Calculated properties

At the PBEsol ΔSCF on r²SCAN+rVV10 geometries level, a C atom (in a molecule with no bond to the surface; bonded to 2 H, N and C; one of 4 alike) of intact adsorbed SiH2(NEt2)2 on amorphous SiO2 with 4.1 OH per nm² (coverage 0.69 per nm²) (remark: not checked against measurements; one small patch, and a learned potential made the glass; the surface is metastable, as it has a lower form) shows a core-level C 1s binding-energy shift (relative to C bonded to 2 H, N and C in gaseous SiH2(NEt2)2) of -0.23 eV.